Crystal	System	Functional	Remark	Result
substrate-free HfO2 film 6 cation layers thick, cut parallel to the (101) plane of the tetragonal P42/nmc crystal	indexed on a 3.6 × 3.6 × 5.2 Å cell, bare, doped with 1 Al for Hf and 1 interstitial H per 45 Å² cell, dopants in the middle layers	PBEsol on r2SCAN+rVV10 geometries	not checked against measurements; the doped film is only metastable	solution energy E_sol of Al from corundum and H2O, with release of monoclinic HfO2 1.006 eV per Al; vacuum-level step change abs(ΔE_vac(doped) − ΔE_vac(undoped)) 0.05 eV
freestanding (-111)-oriented monoclinic ZrO2 (P21/c) thin film with a thickness of 6 cation layers	bare, doped with 1 Al for Zr and 1 interstitial H per 44 Å² cell, dopants in the middle layers	LDA on r2SCAN+rVV10 geometries	not checked against measurements	solution energy E_sol of Al from corundum and H2O, with release of monoclinic ZrO2 0.979 eV per Al; vacuum-level step change abs(ΔE_vac(doped) − ΔE_vac(undoped)) 0.21 eV